DFT results

Formula & Space group & Theory & Volume per atom [A^3/atom] \\
\hline
orthorhombic BaPb$_{3}$Se$_{4}$ & Cmmm & PET-MAD-S 1.6 (machine-learned potential) & 31.3 \\